First-principles data

- trigonal AuIn₂Sb₂ [No. 164], under 2 GPa pressure: DFT-PBEsol (remark: doubtful: the cells may differ in a second way, such as a distortion that only some of them made, so their differences needn't come from the stated change) density of states within about 0.2 eV of the Fermi level 0.513 states/eV per atom
- trigonal Hf₄S₂Se₃Te₃ [No. 156], cell parameters taken from Ti₄S₂Se₃Te₃: DFT-r2SCAN theoretical band gap 0.0 eV
- hübnerite (manganese tungstate), FM ordering: DFT-PBEsol theoretical band gap 0.5 eV
- hexagonal chromium disilicide (CrSi₂) [No. 181], uniaxially strained by +2.4% along [0001]: DFT-PBEsol mean electron effective mass 0.78 m_e; vs experiment: unstrained CrSi2 (C40, P6222): electron mass 12 m_e (density-of-states)
- trigonal Mn₃Co₂Ni [No. 164]: DFT-r2SCAN theoretical band gap 0.0 eV
- orthorhombic K₂PdO₂ [No. 71]: DFT-PBEsol bulk modulus 57 GPa
- cubic aluminum arsenide, uniaxially strained by -1.5% along [111]: DFT-PBEsol lowest optical phonon at the zone centre (negative if imaginary) 355.7 cm⁻¹
- tetragonal MgLaLuO₄ [No. 107]: vdW-DF-C09 (remark: doubtful) hole mass (harmonic mean over directions) 2.622 m_e
- monoclinic cesium dihydrogen phosphate [No. 11], ε_biax = +1.5% in the (001) plane, all other strains zero: PET-MAD-S 1.6 (machine-learned potential) energy relative to the unstrained cell 1.327 meV/atom, mean in-plane stress, positive in tension 0.929 GPa
- rhombohedral ordered Ga₀.₅Al₀.₅Sb [No. 160]: DFT-r2SCAN volume 29 Å³/atom
- orthorhombic ordered Hf₀.₂₅Zr₀.₇₅Si [No. 25]: PET-OMAD-S (machine-learned potential) (remark: without LO-TO splitting) highest zone-center phonon frequency 362 cm-1
- trigonal zirconium diselenide (ZrSe₂) [No. 164], uniaxially strained by -4.5% along [11-20]: SCAN theoretical band gap 0.0 eV; vs experiment: unstrained ZrSe2 (1T, P-3m1): band gap 1.1 eV
- CuPt-ordered InGaP2 [R3m], +0.75% biaxial strain in the (0001) plane: MACE-MPA-0+D3(BJ) (machine-learned potential) lowest optical phonon at the zone centre (negative if imaginary) 66.27 cm⁻¹
- FeGe2SeTe2 [P3m1]: DFT-PBEsol (remark: not the ground state) net magnetic moment 0.5 μB/atom
- trigonal CdHgZn₂S₄ [No. 156]: PBEsol0 theoretical smallest direct gap 2.175 eV
- monoclinic NaNiSe₂ [No. 15]: DFT-r2SCAN theoretical band gap 0.0 eV
- rhombohedral Mg₃ZnSi₂O₈ [No. 166], +0.8% biaxial strain parallel to (0001): SevenNet-0 (machine-learned potential) volume 10 Å³/atom
- orthorhombic SrPbTiSnO₆ [No. 25]: RPBE hole mass (harmonic mean over directions) 0.646 m_e
- tetragonal ordered Sn₀.₇₅Ge₀.₂₅O₂ [No. 121], cell parameters taken from Zr₃GeO₈: WC theoretical band gap 0.7 eV
- germanium-IV: WC density of states within about 0.2 eV of the Fermi level 0.200 states/eV per atom
- rhombohedral InAlO₃ [No. 161], +2.25% biaxial strain parallel to (0001): DFT-PBE lowest optical phonon at the zone centre (negative if imaginary) 133.8 cm⁻¹
- θ-Al2O3 [C2/m], +2% biaxial strain in the (001) plane: HSE06@PBE theoretical band gap 6.2 eV; vs experiment: unstrained Al2O3 (θ, C2/m): band gap 7.4 eV
- SrZn2Ge2 [I4/mmm], -1% uniaxial strain along [100]: SevenNet-l3i5 (machine-learned potential) energy relative to the unstrained cell 0.317 meV/atom, uniaxial stress, positive in tension -0.484 GPa
- tetragonal Hf₃BC₂ [No. 139], under 4 GPa pressure: DFT-PBE lattice constant a 3.310 Å, lattice constant c 14.00 Å, density 12.35 g/cm³, mean distance to the nearest neighbour 2.292 Å, shortest distance from B to its first shell of neighbours 2.340 Å, longest distance from B to its first shell of neighbours 2.376 Å